When the reaction RuF5* + H* → RuF4* + HF* on Ru/Si-terminated CsCl-type RuSi(110) precovered with 10.3 H per nm² (lateral cell area: 0.97 nm²) is calculated with r2SCAN+rVV10//rev-vdW-DF2 (remark: the same calculation in rev-vdW-DF2 missed its lab check on clean surfaces' barriers; the layer rearranges into a higher form than its reference, and a lower one may exist; it may split as it lands; an adsorbed state may be short-lived; the barrier may be far too high, as the path may not begin at the reactant's lowest pose; the surface itself rearranges; a lower path, on which other bonds change too, may exist), the barrier height from the separately adsorbed reactants is 2.69 eV. When Ag on Zn's site in zinc-blende ZnS (F-43m) (in its lowest form at each charge) is calculated with DFT-r2SCAN (remark: not checked against measurements), the charge-state transition level (0/−1) referenced to the VBM is 0.41 eV, the pressure derivative of the (0/-1) level position above the valence-band maximum is 1 meV/GPa and the ∂(E_CBM − ε(0/-1))/∂P is 57 meV/GPa. In experiments on ZnS (phase not stated), the defect level above the valence band is 0.8 eV (for Ag, acceptor, approximate). We ran ωB97M-V/SMD//B3LYP-D4 on oxidation of Si(SiH3)2(OH)-H at its Si-H bond by H2O2 with added HF in aqueous solution (cluster model of Si) (microsolvated by 3 additional waters, 1 M etchant with its components preassociated, oxidation via a stepwise route) (remark: this method missed its lab check) and found that its Gibbs free energy barrier at 25 °C (largest rise from the reactants or any preceding minimum) is 115.3 kJ/mol and its log10 of the pseudo-first-order Eyring rate constant per bond in s⁻¹ at 25 °C and 1 mol/L preassociated etchant is -7.4. We ran harmonic transition-state theory on rev-vdW-DF2 on the reaction Ru(cymene)* → Ru* + cymene* on Ru(10-15) (cymene: p-cymene) (remark: this method missed its lab check on barriers; an adsorbate's ring lies on the surface, and has nearly left its metal; DFT didn't follow the whole path; an earlier saddle may be higher) and found that its log10(k_f/s⁻¹) at 200 °C is 0.2, its log10(k_f/s⁻¹) at 300 °C is 2.6 and its log10(k_f/s⁻¹) at 400 °C is 4.3. We ran r2SCAN ΔSCF on r2SCAN+rVV10 geometries on a C atom (bonded to 3 H and N; one of 4 alike) of intact adsorbed SiMe2(NMe2)2 on (001)-oriented anatase TiO2 after surface hydroxylation (4.7 × 10¹⁴ terminal OH groups/cm²) (adsorbed at a surface density of 0.78 × 10¹⁴ per cm²) (remark: not checked against measurements; the real surface's full reconstruction is left out; at best metastable, as a reacted form is lower) and found that its C 1s core-level binding energy minus that of C bonded to 3 H and one N in SiMe2(NMe2)2(g) is -0.52 eV, its initial-state C 1s binding-energy shift vs. C bound to 3 H and N in gas-phase bis(dimethylamino)dimethylsilane is 0.87 eV and its C 1s ΔE_B, final-state part (ref. C bonded to 3 H and 1 N in SiMe2(NMe2)2 gas) is -1.39 eV. We ran harmonic transition-state theory on rev-vdW-DF2 on the reaction CH3CH(CH3)OH* → CH3CH(CH3)O* + H* on Rh(111) precovered with 3.0 CH2CHCH2 per nm² (1.01 nm² cell) (remark: this method missed its lab check on clean surfaces' barriers; any barrier to entering the layer is left out; may be too fast, as any rise to the separated fragments isn't counted) and found that its log10 of the unblocked reaction probability per gas-surface encounter at 300 °C (no blocking by the layer) is -3.4. We ran DD-PBE0 on HSE06 geometries on Zr on Al's site in wurtzite AlN (P63mc) (charge 0, spin 1/2, about Cs symmetry, nucleus: Al with 4 N at 1.87 to 1.91 Å, 3.3 Å from the atom with the most spin) and found that its ²⁷Al C_Q is -3.06 MHz and its atomic spin population (Voronoi partitioning) is 0.013 electrons. When an O atom (bonded to 2 In and 1 Zn; to 3 In and 1 Ga without the defect; 3.50 Å from the defect) at an O vacancy holding one H (charge -1; as H on metal; the missing O was bonded to 1 In, 1 Ga and 1 Zn; nearest metals Ga at 1.6 Å, In at 1.9 Å, Zn at 1.9 Å, Ga at 3.2 Å and In at 3.5 Å) in amorphous InGaZnO4 (cooled at 3 K/ps) is calculated with LAK on r2SCAN geometries (remark: such values missed their lab check; a learned potential made the glass; metals trap two of the electrons, and in HSE06 such forms are almost never as stable as charge +1; includes a lasting rearrangement of the glass), the ¹⁷O quadrupolar coupling constant C_Q is 3.23 MHz. We ran DFT-r2SCAN on vacancy-assisted ruthenium migration in Ni2Al3 (P-3m1) (substitutional on the Al site, paired with V_Al) (remark: this method missed its lab check) and found that its diffusion activation energy at constant vacancy concentration is 0.99 eV. We ran r2SCAN ΔSCF on an O atom (neighbours Ga at 1.84 Å (which has 4 O), Ga at 1.87 Å (4 O), In at 2.17 Å (5 O); 2.86 Å from the defect) at an O vacancy (charge +2; the missing O was bonded to 2 Ga and 1 Zn; nearest metals Zn at 2.2 Å, In at 2.5 Å, Ga at 2.7 Å, Ga at 3.0 Å and Zn at 3.2 Å) in amorphous In-Ga-Zn oxide (In:Ga:Zn = 2:3:1) (remark: not checked against measurements; a learned potential made the glass; without the cell's charged background, about 0.2 eV higher per unit of positive charge) and found that its E_B(O 1s) − ⟨E_B(O 1s, defect-free film)⟩ is 1.34 eV. We ran r2SCAN ΔSCF on r2SCAN+rVV10 geometries on a Cl atom (in BCl2; bonded to B, and to Zn of the surface) of reacted BCl3 (split into BCl2 (on O and Zn) and Cl (on Zn)) on bare wurtzite ZnO(10-10) (coverage 0.75 per nm²) (remark: its lab check passed, but had no case like this; other products may be lower) and found that its E_B(Cl 2p3/2) (adsorbate-free surface E_vac = 0, calibrated to one experimental line) is 206.01 eV. When a Si vacancy near the interface of HfO2/SiO2 on Si0.75Ge0.25(001) strained in-plane to Si (1.6 Å into the Si0.75Ge0.25 from interface 4, lower (001) Si0.75Ge0.25 surface against SiO2, 4 Si nearest neighbours) is calculated with HISS (remark: one site in one model; one charge is only metastable; includes a wider rearrangement of the stack; the same calculation in HSE06 missed its lab check), the -1/-2 trap level above the Si0.75Ge0.25 valence band edge is 1.26 eV. We ran DFT-r2SCAN on S on O's site next to Y on Hf's site in monoclinic HfO2 (P21/c) (charge +3, on the O site with 3 Hf at 2.04 to 2.14 Å) (remark: such values missed their lab check) and found that its initial-state shift in O 1s core-electron binding energy (ΔCEBE) from its perfect-crystal value, for a single atom 4.6 Å from the defect center is 0.91 eV. We ran PBEsol on HSE06 geometries on a barium atom occupying a zirconium lattice site (Ba_Zr) in monoclinic ZrO2 (charge -1, spin 1/2, about C1 symmetry, nucleus: Zr with 7 O at 2.02 to 2.35 Å, 2.14 Å from the atom with the most spin) (remark: this charge is never the stable one; the isotropic part is numerically unsure by about 3 MHz; the isotropic part lacks core polarization) and found that its isotropic hyperfine parameter a for zirconium-91 is 1.97 MHz. When Si dangling bond back-bonded to two Si and one O near the SiO2/Si(001) interface (1.2 Å into the Si from interface 1, total charge 0, reaction: Si-H + HCl → Si-Cl + H2) is calculated with HISS (remark: one path at one site in one model; the reactants have a lower arrangement; not checked against measurements), the IS energy vs. isolated neutral passivated site + HCl(g) is 0.62 eV. We ran r2SCAN with half a core hole on an O atom (neighbours Zn at 1.96 Å (which has 4 O), Zn at 1.98 Å (4 O), Zn at 2.06 Å (5 O), In at 2.23 Å (6 O)) in amorphous In-Zn mixed oxide with a molar In-to-Zn ratio of 1:5 (defect-free, melt-quenched sample 3, broadened by 1 eV, energy scale aligned to the experimental peak of ZnO) (remark: not checked against measurements; a learned potential made the glass) and found that its O K-edge absorption intensity at the top of peak 1 of 2 (as a cross section) is 0.95 Mb and its O K-edge XANES peak height (absolute cross section, 2nd of 2 peaks) is 1.29 Mb.